{"compound": "lone Pd adatom on pristine Ge(100) (asymmetric dimers, p(2×2) periodicity)", "system": "including reactions with the surface", "method": "HSE06+D3(BJ)//r²SCAN+rVV10", "remark": "the same calculation in r2SCAN+rVV10 missed its lab check; an atom lies within the surface; it reacts with the surface, and a lower structure may well be missing", "energy gain on adsorption of an isolated atom, E(slab) + E(free atom) − E(adatom/slab) [eV]": 3.81}
{"compound": "pristine monoclinic HfO2(-111)", "system": "recoil ejection of Hf from the surface, kick 50° from the outward normal at a random open azimuth to the Hf atom with 6 Hf-O bonds to the surface, 0.91 Å below the highest atom, 1.31 nm² cell at 0 K, single trajectory after a 37.87 eV recoil", "method": "r²SCAN molecular dynamics", "polar angle of the HfO2 flight direction upon escape from the surface [°]": 55, "surface-parallel component of the HfO2 translational energy at escape [eV]": 6.37, "E_kin (rot. + vib.) of the outgoing HfO2 as it escapes the surface [eV]": 1.03, "slab kinetic energy as HfO2 clears the surface [eV]": 4.29, "maximum substrate atom displacement at the moment of HfO2 escape [angstrom]": 2.36}